Computed values

Task: estimate the r2SCAN+rVV10 result for the etch step *GaCl + HF(g) → *GaCl-F + H (on 1 N) (HF splitting its H-F bond) on (0001) surface of GaN with an Cl : top-Ga ratio of 3 : 4 (Ga site with initial d(Ga–N) = 1.94, 1.95, 1.97 Å and d(Ga–Cl) = 2.17 Å, 1.05 nm² supercell) (remark: the polar slab has an unscreened field).
Answer: d(Ga–F) of the new bond in the product 1.75 Å

Task: estimate the r2SCAN+rVV10 result for the etch step *Ga + *AsH + HF(g) + H2O(g) → *Ga-F + *AsH-H + H2O(g) (HF splitting its H-F bond over Ga and AsH, with H2O as the proton's relay) on GaAs(100)-(2×2), ending in As dimers with one H each (1.28 nm² cell).
Answer: d(Ga–F) of the new bond in the product 2.04 Å and d(As–H) of the new bond in the product 1.52 Å